- Hf2Si (I4/mcm), Cd substituting for Si, 25% Cd: r2SCAN meta-GGA electronic DOS in a window of about ±0.4 eV centered on the Fermi energy 0.628 states/eV per atom
- Li2TeO4 (P4122): MACE-MPA-0+D3(BJ) (machine-learned potential) E$_{form}$ -1.79 eV atom⁻¹
- CsRb4I5 (Immm), Se substituting for I (site 1 of 3), 1 in 15: DFT (PBEsol) (remark: doubtful: two programs disagree under PBEsol) largest local spin magnetic moment μ$_{spin}$ 0.802 μ_B
- ZrAu2Al2 (P4/nmm), (100) surface, 4.1 Å film: DFT (PBEsol) electron work function 4.30 eV
- corundum-type vanadium sesquioxide, point defect Ag$_{\mathrm{V}}$, 1/16 substitution: HSE06 hybrid DFT net spin magnetization integrated over the cell 28 μ_B, largest local spin magnetic moment μ$_{spin}$ 1.693 μ_B
- Cd$_{5}$Zn$_{3}$SSe$_{7}$ (#160), neutral point defect Va$_{\mathrm{Se}}$ (site 2 of 7), pure-element reservoirs, 48-atom supercell: SevenNet-0 (machine-learned potential) E$_{form}$ 2.38 eV
- Zr$_{2}$TiSe$_{3}$Te$_{3}$ (#8), point defect Br$_{\mathrm{Se}}$ (next to 3 Zr), 1/9 substitution: HSE06+D3(BJ) energy of substitution -0.11 eV
- CrAlF$_{6}$ (#148), neutral point defect Cu$_{\mathrm{i}}$, pure-element reservoirs, 32-atom supercell: optB88-vdW (remark: doubtful: it includes the strain energy of another functional's geometry) E$_{form}$ 2.96 eV
- BN (Fmm2): HSE06 hybrid DFT calculated bandgap 4.64 eV; vs expt.: BN (hexagonal, P63/mmc): band gap 6.4 eV (approximate)
- SrPt3P (Pm), neutral Sr-on-Pt antisite (12-fold site), 30-atom cell, from the pure elements: r2SCAN meta-GGA E$_{form}$ 0.62 eV
- Ba$_{4}$SiCl$_{4}$ (#12), (001) facet, thickness t = 9.7 Å: HSE06 hybrid DFT calculated E$_{g}$^dir 1.053 eV
- Zn$_{2}$Ga$_{2}$N$_{2}$SO (#6): SevenNet-l3i5 (machine-learned potential) G$_{Hill}$ 47.65 GPa, aggregate Young's modulus Y (VRH) 126.0 GPa, largest normal-mode wavenumber at the simulation cell's Brillouin-zone center 583.0 cm^-1, mixing enthalpy with respect to Pmc21 ZnGaNO and Pmc21 ZnGaNS 62.19 meV/atom, Poisson's ratio ν$_{H}$ in the Hill approximation 0.323, speed of sound (longitudinal, polycrystalline) 5.918 km s⁻¹
- YCoSi (P4/nmm), (100) surface, 9.8 Å film: r2SCAN meta-GGA avg. NN distance r$_{NN}$ 2.418 Å, slab thickness between the outermost nuclei 8.093 Å, shortest interatomic distance d$_{min}$ 2.216 Å
- Rb2CaNiF6 (Fm-3m): r2SCAN+rVV10 largest local spin magnetic moment μ$_{spin}$ 1.763 μ_B
- HfCuGe$_{2}$ (#129), (100) facet, thickness t = 5.6 Å: DFT-LDA (remark: doubtful: it includes the strain energy of another functional's geometry) surface energy 2.03 J/m²
- RbCl3 (P-1), (100) surface, 22.0 Å film: DFT (PBEsol) ionization potential (IP) 6.77 eV
- RbICl (#2), (100) facet, thickness t = 13.7 Å: r2SCAN meta-GGA EA 3.38 eV
- AuPd$_{2}$InSn$_{2}$ (#164), (10$\bar{1}$0) facet, thickness t = 7.9 Å: DFT (PBEsol) (remark: doubtful) electronic DOS in a window of about ±0.2 eV centered on the Fermi energy 0.410 states/eV per atom
- rhombohedral bismuth (#166), point defect Ni$_{\mathrm{Bi}}$, 1/32 substitution: DFT (PBEsol) (remark: doubtful: it relaxed to a cell whose proportions differ from the given one's by over 8%) electronic DOS in a window of about ±0.4 eV centered on the Fermi energy 0.413 states/eV per atom
- Hf$_{3}$Pt (#223): r2SCAN-L electronic DOS in a window of about ±0.4 eV centered on the Fermi energy 1.054 states/eV per atom
- MnAu$_{7}$ (#139), neutral point defect Va$_{\mathrm{Au}}$ (site 2 of 3), 32-atom supercell: r2SCAN meta-GGA electronic DOS in a window of about ±0.4 eV centered on the Fermi energy 0.325 states/eV per atom, net spin magnetization integrated over the cell 0.045 μ_B, largest local spin magnetic moment μ$_{spin}$ 4.325 μ_B
- Y$_{8}$CSe$_{3}$S$_{4}$ (#166), neutral point defect Va$_{\mathrm{Y}}$ (next to 3 S and 3 Se), 32-atom supercell: DFT-LDA electronic DOS in a window of about ±0.4 eV centered on the Fermi energy 0.350 states/eV per atom
- Zr$_{3}$Au (#123), point defect Li$_{\mathrm{Au}}$, 1/8 substitution: DFT (PBEsol) electronic DOS in a window of about ±0.4 eV centered on the Fermi energy 0.838 states/eV per atom
- ZrAg$_{5}$ (#123), point defect Cu$_{\mathrm{Ag}}$ (site 3 of 3), 1/20 substitution: r2SCAN meta-GGA electronic DOS in a window of about ±0.4 eV centered on the Fermi energy 0.484 states/eV per atom